Within HSE, nitrogen incorporated in place of oxygen in an amorphous InGaZnO₄ network quenched at 3 kelvin per picosecond (first shell of the O site before the defect is introduced: Ga at 1.85 Å, Zn at 2.03, 2.07 and 2.09 Å) (remark: a learned potential made the glass; not checked against measurements, and a related check on crystals missed; a single hole may be bound too weakly; one site in one model; includes a lasting rearrangement of the glass) is found to have an effective correlation energy U of -0.45 eV.

Within r²SCAN, a-In-Zn-O (In:Zn = 1:2) containing an O_i defect (at a site where it rests at charge 0 as a peroxide ion, with O bonded to Zn at 1.95 Å, Zn at 2.30 Å, In at 2.31 Å, and O bonded to Zn at 1.93 Å, Zn at 2.11 Å, Zn at 2.41 Å) (remark: a learned potential made the glass; not checked against measurements, and a related check on crystals missed; a single hole may be bound too weakly; one site in one model) is found to have an effective correlation energy U of -0.17 eV.

Within r²SCAN, an O vacancy near the interface of monoclinic HfO₂(001) on amorphous SiO₂ (0.5 Å into the monoclinic HfO2 from interface 2, at a site bonded to 2 Hf + 1 Si) (remark: one site in one model; the same calculation in HSE06 missed its lab check) is found to have an effective U for charge state -1 of 0.59 eV.

amorphous indium zinc oxide (In:Zn = 1:1) with self-trapped holes forming a peroxide defect of charge +2 (on atoms within a few Å of an O site at the top of the valence band, originally bonded to Zn at 1.97 Å, Zn at 2.05 Å, In at 2.15 Å, In at 2.19 Å) was studied in HSE (remark: a learned potential made the glass; not checked against measurements, and a related check on crystals missed; a single hole may be bound too weakly; one site in one model; includes a lasting rearrangement of the glass; a lower form of another sort isn't counted), where its effective correlation energy U equals -1.26 eV.

N on O's site in amorphous In-Ga-Zn oxide (In:Ga:Zn = 5:1:6) (at an O site originally bonded to Zn at 2.02 Å, In at 2.14 Å, Zn at 2.24 Å, In at 2.36 Å) was studied in HSE06 (relaxed in HSE06) (remark: a learned potential made the glass; not checked against measurements, and a related check on crystals missed; one site in one model), where its effective correlation energy U equals -0.54 eV.

a Se vacancy near the interface of amorphous HfO2 on monolayer WSe2 (1.6 Å into the monolayer WSe2 from interface 1, at a site bonded to 3 W) was studied in TASK (remark: one site in one model; the same calculation in HSE06 missed its lab check), where its effective U for charge state -1 equals 0.55 eV.

near-interface C_Si in SiO₂/4H-SiC (polar faces) (site bound to 4 C in 4H-SiC, 1.4 Å from interface 2, where its (000-1) carbon face meets SiO₂) was studied in TASK (remark: one site in one model; the same calculation in HSE06 missed its lab check), where its effective U for charge state 0 equals 3.53 eV.

oxygen vacancy (V_O) close to the interface between amorphous HfO₂ and amorphous InGaZn₄O₇ (at a depth of 0.6 Å in amorphous InGaZn₄O₇ from interface 1, with 1 Ga, 1 Hf and 1 Zn nearest neighbors) was studied in HSE (remark: one site in one model; a nearby site is lower; a lower state of another sort isn't counted; includes a wider rearrangement of the stack; not converged with the cell's size; a lower structure may be missing; this method missed its lab check), where its effective U for charge state +1 equals -0.91 eV.

Within HSE, nitrogen substituting for oxygen in amorphous gallium zinc oxide with Ga:Zn = 5:1 (at an O site with original Ga–O bond lengths of 1.83, 1.84 and 1.92 Å) (remark: a learned potential made the glass; not checked against measurements, and a related check on crystals missed; a single hole may be bound too weakly; one site in one model) is found to have an effective correlation energy U of -0.03 eV.

N_O in amorphous In-Ga-Zn-O (In:Ga:Zn = 1:1:2) (O site coordinated by one Ga (1.92 Å), two Zn (1.94, 2.03 Å) and one In (2.20 Å) in the pristine host) was studied in DD-PBE0 (remark: a learned potential made the glass; not checked against measurements, and a related check on crystals missed; a single hole may be bound too weakly; one site in one model), where its effective correlation energy U equals -0.12 eV.

a missing Si atom close to the HfO₂/Si(001) heterointerface (0.3 Å into the Si from interface 1, the upper (001) face of Si against HfO2, at a site bonded to 2 O + 2 Si) was studied in HISS (remark: one site in one model; includes a wider rearrangement of the stack; not converged with the cell's size; the same calculation in HSE06 missed its lab check), where its effective U for charge state -1 equals -0.47 eV and its effective U for charge state -2 equals 0.56 eV.

Within r2SCAN+rVV10, an O vacancy near the interface of amorphous SiO2 on monolayer MoS2 (1.8 Å into the amorphous SiO2 from interface 1, at a site bonded to 2 Si) (remark: one site in one model; includes a wider rearrangement of the stack; not converged with the cell's size; the same calculation in HSE06 missed its lab check) is found to have an effective U for charge state +1 of -1.50 eV.

Within TASK, a Si dangling bond (backed by three Si) near the interface of SiO2 on Si(001) (model 3) (0.9 Å into the Si from interface 2) (remark: one site in one model; the same calculation in HSE06 failed its lab check) is found to have an effective U for charge state 0 of 1.19 eV.

Within DD-PBE0, nitrogen substituting for oxygen in amorphous indium zinc oxide with In:Zn = 1:3 (on a fourfold-coordinated O site with Zn (1.95, 1.99, 2.04 Å) and In (2.08 Å) neighbors in the pristine host) (remark: a learned potential made the glass; not checked against measurements, and a related check on crystals missed; a single hole may be bound too weakly; one site in one model; may include the glass's own relaxation) is found to have an effective correlation energy U of -0.42 eV.

N on O's site in amorphous In-Ga-Zn oxide (In:Ga:Zn = 1:2:1) (at an O site originally bonded to Ga at 1.88 Å, Ga at 1.93 Å, Ga at 1.98 Å) was studied in DD-PBE0 (remark: a learned potential made the glass; not checked against measurements, and a related check on crystals missed; a single hole may be bound too weakly; one site in one model; includes a lasting rearrangement of the glass), where its effective correlation energy U equals -0.50 eV.

N_O in amorphous In-Ga-Zn-O (In:Ga:Zn = 4:1:1) (at an O site with original In–O bond lengths of 2.07, 2.10 and 2.23 Å) was studied in HISS (remark: a learned potential made the glass; not checked against measurements, and a related check on crystals missed; a single hole may be bound too weakly; one site in one model), where its effective correlation energy U equals -0.38 eV.